| crystal | system | functional | remark | kinetic energy of the scattered Ar [eV] | fraction of incident energy retained by the reflected Ar [%] |
|---|---|---|---|---|---|
| pristine (100) facet of MgO | one impact of a neutral 25 eV Ar atom, incident along the normal, on a line that passes 1.09 Å from O at the top and 1.11 Å from Mg at the top, slab at 0 K | r2SCAN molecular dynamics | not checked against measurements; the total energy wasn't well conserved; one trajectory, not a mean | 6.93 | 27.7 |